Simulation summary

MoN (Pnma, No. 62), Pᵢ migration, resting configuration: P substituting for N, displaced N atom pushed off its site, minimum-diffusivity direction [100] by PBEsol + harmonic transition-state theory on rescaled r2SCAN geometries and vibrations (remark: not checked against measurements; the small cell strains the interstitial, raising its energy; the small cell strains the saddle, raising its energy; one saddle of the network is mostly a move of host atoms, with an assumed prefactor; a lower path may have been missed; most of the impurity would be trapped at vacancies, so a measured diffusivity would be lower; reaching this path from the most stable site may cost more) -> log10 diffusivity (m²/s, T = 100 °C) -63.7, log10 diffusivity (m²/s, T = 400 °C) -38.2, log10 diffusivity (m²/s, T = 800 °C) -26.3, apparent activation energy of the diffusion coefficient at 400 °C 4.25 eV, log10 of the diffusion pre-exponential factor D0 (m²/s) at 400 °C -6.4
fluorinated m-HfO₂(001) with 7.6 bridging F/nm², C atom (bonded to H, N and C; one of 2 alike) of intact adsorbed pyridine, 0.95 nm⁻² coverage by HSE06 ΔSCF on r2SCAN+rVV10 geometries (remark: not checked against measurements; one of several forms of this termination; the surface is metastable, as it has a lower form) -> C 1s core-level shift relative to the C bonded to H, N and C in gas-phase pyridine 0.43 eV
a-InGaZnO (In:Ga:Zn = 3:2:1), O atom (bonded to 2 Ga and 1 Zn at 1.82 to 1.98 Å), defect-free, melt-quenched sample 6 by DFT-r2SCAN (remark: such values missed their lab check; a learned potential made the glass) -> ¹⁷O NMR quadrupolar coupling parameter C_Q 5.02 MHz, EFG asymmetry parameter η 0.52
Si(001)-2×1 with H termination, reaction GeH3SiH3(g) + H* → GeH3* + SiH4(g) (exchange with a surface group; the molecule's Ge atom gives one of its own H atoms to the leaving group, and takes the surface's) at a surface Ge atom next to Si, simulation cell of area 2.36 nm² by r2SCAN+rVV10 -> length of the new Ge-Ge bond in the product 2.42 Å, length of the newly formed Ge–H bond in the product 1.53 Å
(CH₃)₃CN dissociation step Mo((CH₃)₃CN)2(N(CH₃)₂)2* → Mo((CH₃)₃CN)(N(CH₃)₂)2* + (CH₃)₃CN* on Mo(321), NH precoverage 9.0 nm⁻², A = 1.67 nm² by optB88-vdW//rev-vdW-DF2 (remark: the same calculation in rev-vdW-DF2 missed its lab check on clean surfaces' barriers; the layer rearranges into a higher form than its reference, and a lower one may exist; it may split as it lands; the barrier may be far too high, as the path may not begin at the reactant's lowest pose; the search may have missed a lower arrangement of the layer; DFT didn't follow the whole path) -> ETS − EIS, with the adsorbed reactant as initial state 2.56 eV
GB diffusion of H in the Σ5 (310)[001] symmetric tilt GB of fcc Ir by DFT-r2SCAN (remark: this method missed its lab check) -> Ea along [001], with any defect formation energy included 0.27 eV, Ea along [13̄0], with any defect formation energy included 0.09 eV, activation energy in the easiest direction minus the bulk value -0.21 eV, ΔQ + E_seg for the direction of lowest activation energy, with ΔQ = Qgb − Q_bulk -1.03 eV
amorphous In-Ga-Zn oxide (In:Ga:Zn = 1:3:6), Zn atom (neighbours O at 1.90 and 1.91 Å; H at 1.63 Å; nearest metal Ga at 2.69 Å; 1.55 Å from the defect) at an O vacancy holding one H (charge 0; as H on metal; the missing O was bonded to 1 Ga and 3 Zn; nearest metals Zn at 1.6 Å, Ga at 1.8 Å, Zn at 2.2 Å, Zn at 2.7 Å and Zn at 3.5 Å) by LAK on r2SCAN geometries (remark: a learned potential made the glass; this form is never the stable one in HSE06) -> site-projected s spin magnetisation (PAW sphere) 0.023 electrons, p component of the local spin magnetization in the PAW sphere 0.058 electrons, local d spin magnetization in the PAW sphere 0.017 electrons
CH₃I* on Si-terminated ZrSi₂(021) (c < a < b) by detailed balance with unit sticking on rev-vdW-DF2 (remark: this method missed its lab check on binding energies) -> log10 of the desorption rate constant in s⁻¹ at 200 °C 8.0, log10 of the desorption rate constant in s⁻¹ at 300 °C 9.2, log10 of the desorption rate constant in s⁻¹ at 400 °C 10.0
a shorted capacitor of polar (Pca21) Hf0.5Zr0.5O2 (111) between Ru(0001) electrodes, 6 cation planes thick, ordered alloy, hcp Ru strained to fit the film, abrupt single-domain model, polarization counted from cubic fluorite, with Sn in place of all the outermost cations at its top interface, polarized away from the top interface, at the interface that the polarization points away from by r2SCAN+rVV10 (remark: not checked against measurements; the film became distorted at an interface; the film reconstructed here) -> distance between the film's outermost cation plane and the first electrode plane 2.86 Å, interface-plane rumpling on the electrode side 0.21 Å, net charge of the nearer electrode half by Bader partitioning, normalised to interface area 3.36 e/nm², average atoms-in-molecules (AIM) charge q(O) of the film's outermost oxygen -1.16 e, maximum height of the film's O atoms above its outermost cation plane 1.69 Å
amorphous In-Ga mixed oxide with a molar In-to-Ga ratio of 2:1, In atom (with a share of the trapped electrons; neighbours O at 2.16, 2.19, 2.26, 2.29 and 2.35 Å; nearest metal In at 2.75 Å; 2.08 Å from the defect) at an O vacancy (charge 0; the missing O was bonded to 4 In; nearest metals In at 1.8 Å, In at 2.1 Å, In at 2.3 Å, In at 2.7 Å and Ga at 3.7 Å) by HSE06 on r2SCAN geometries (remark: such values missed their lab check, which had only other elements; a learned potential made the glass) -> quadrupole coupling constant C_Q of ¹¹⁵In -249 MHz, EFG asymmetry parameter η 0.34
RhSi (Pnma, No. 62), Arᵢ migration, equilibrium configuration Ar replacing Si (host Si ejected), highest transition state on the [010] path, 2 Rh and 3 Si nearest neighbours, Si sublattice displaced off ideal sites by DFT-r2SCAN -> Ar Bader charge -0.15 e, volume of the Ar atom's Bader basin 14.6 Å^3
4H-SiC, Be dopant on a Si site neighboring a F dopant on a C site, 4H polytype, charge 0, spin 1/2, on the hexagonal site of Si and the quasi-cubic site of C, about C1 symmetry, nucleus: C with 4 Si at 1.88 to 1.89 Å, 4.6 Å from the atom with the most spin by PBEsol on HSE06 geometries (remark: this charge is never the stable one) -> isotropic ¹³C hyperfine coupling constant 17.7 MHz, dipolar ¹³C hyperfine coupling constant T (A∥ = a_iso + 2T) 1.34 MHz, atomic spin population (Voronoi partitioning) 0.015 electrons
hydroxylated cubic bixbyite In₂O₃(111) (3.4 bridging OH/nm²), C atom (in C4H12NSi; bonded to 3 H and C; one of 2 alike) of the adsorbed product of the step O-H* + SiH2(NEt2)2 → O-SiH2(NEt2)* + HNEt2, 0.56 nm⁻² coverage by HSE06 ΔSCF on r2SCAN+rVV10 geometries (remark: not checked against measurements; the product may have lower forms) -> carbon 1s binding-energy shift relative to gas-phase SiH2[N(C2H5)2]2 C bonded to 3 H and C -1.13 eV
As₂Se₃ with an amorphous structure, one NO molecule, site of lowest insertion energy in one supercell, nearest atom of the unperturbed glass 3.03 Å from its center, tightest contact N–As 2.83 Å by r2SCAN on r2SCAN+rVV10 geometries (remark: not checked against measurements; a learned potential made the glass; the search can miss sites where the gas takes an electron or reacts) -> E(host + dissolved gas) − E(host) − E(free gas) -0.08 eV
clean Si(111)-2×2 adatom model, reaction GeCl4(g) → GeCl3* + Cl* (dissociative adsorption; GeCl3 goes to the Si rest atom and Cl to the Si adatom) at an adatom and the nearest rest atom (bare Si and bare Si), simulation cell of area 1.54 nm² by rev-vdW-DF2//r2SCAN+rVV10 (remark: not checked against measurements) -> adsorption energy prior to reaction (negative values indicate binding) -0.98 eV, reaction energy relative to the separated reactants -2.93 eV
reaction H2* → 2 H* on Si-terminated IrSi(011) (axes b < a < c) precovered with 7.6 Si per nm², A = 1.57 nm² by RPBE//rev-vdW-DF2 (remark: the clean surface was searched harder than the layer; the clean surface's value is doubtful; it binds differently on the clean surface) -> ΔETS relative to the clean surface (gas-phase reference for both) -0.06 eV